With rev-vdW-DF2, we obtain for the reaction Al(C2H5)2F* → Al(C2H5)F* + C2H5* on Al-terminated D023-ZrAl3(110) (remark: this method missed its lab check) an energy barrier for the surface reaction from the adsorbed initial state of 0.00 eV and an apparent activation barrier, referenced to the gas-phase reactant of -1.69 eV.
With LAK ΔSCF on r2SCAN geometries, we obtain for a Ga atom (with a share of the trapped electrons; neighbours O at 1.91, 1.92 and 1.95 Å; nearest metal In at 2.82 Å; 2.52 Å from the defect) at an O vacancy holding one H (charge -1; as H on metal; the missing O was bonded to 2 In, 1 Ga and 1 Zn; nearest metals Zn at 2.0 Å, In at 2.2 Å, In at 2.3 Å, Ga at 2.5 Å and Ga at 3.3 Å) in amorphous 4:1:1 indium-gallium-zinc oxide (remark: not checked against measurements; a learned potential made the glass; it may ionize in a larger cell; metals trap two of the electrons, and in HSE06 such forms are almost never as stable as charge +1; without the cell's charged background, about 0.2 eV higher per unit of positive charge) a core-electron binding energy shift ΔCEBE of Ga 2p from the Ga mean in the defect-free film of -0.61 eV.
With r²SCAN, we obtain for WC (tungsten carbide) (P-6m2, No. 187) (structure type WC, shear plane (11-22), shear direction [11-2-3], other σ<sub>ij</sub> = 0) a strain perpendicular to the slip plane at a shear strain of 1.4% of 0.1 %, a strain perpendicular to the slip plane at a shear strain of 3.5% of 0.4 %, a strain perpendicular to the slip plane at a shear strain of 7% of 0.9 %, a strain perpendicular to the slip plane at a shear strain of 10.5% of 1.6 %, a strain perpendicular to the slip plane at a shear strain of 14% of 2.4 % and a strain perpendicular to the slip plane at a shear strain of 17.5% of 3.4 %.
Calculations on Si DB with Si_2O backbonding near the interface of HfO<sub>2</sub>/SiO<sub>2</sub>/Si(001) (0.5 Å into the Si from interface 4, the lower (001) face of Si against SiO2, total charge 0, reaction: Si-H + HF → Si-F + H2) with RPBE (remark: one path at one site in one model; not checked against measurements) yield a ΔE of reaction, isolated reactants to isolated products of -1.13 eV.